First-principles data

CsRbLi3Br5 (Cm) was studied in PBEsol, where its compression modulus equals 16 GPa.
Within PET-OMat-S (machine-learned potential), Ni5PtCo2 (I4/mmm) is found to have a compression modulus of 190 GPa.
manganese aluminum (MnAl) (Pm-3m) (+1.6% isotropic strain within the (110) plane) was studied in r2SCAN+SOC, where its average DOS within approximately ±0.2 eV of the Fermi level equals 0.520 states/eV per atom, its largest atomic spin magnetic moment equals 3.404 μB and its maximum magnitude of the site-projected orbital moment equals 0.011 μB. Measurements on unstrained MnAl (τ, P4/mmm) find an ordered moment of 1.94 μB (for Mn).
Sc2AuIn (P4/mmm) (0.5 GPa) was studied in SCAN (remark: doubtful), where its average Fermi velocity equals 4.240 10⁵ m/s.